r2SCAN run on non-crystalline InGaZnO4, In atom (bonded to 5 O; 3.86 Å from the defect) at interstitial H (charge -1; as H on metal; nearest metals Zn at 1.7 Å, In at 1.9 Å, Zn at 2.7 Å, In at 2.9 Å and Ga at 3.3 Å) (remark: not checked against measurements; a learned potential made the glass; usually not the lowest form at this charge; includes a lasting rearrangement of the glass; without the cell's charged background, about 0.2 eV higher per unit of positive charge; with the core hole its sign may differ) finished: initial-state In 1s binding-energy shift (relative to its element's mean in the defect-free film) = 0.30 eV, initial-state In 1s binding-energy shift (relative to the same atom without the defect) = -0.12 eV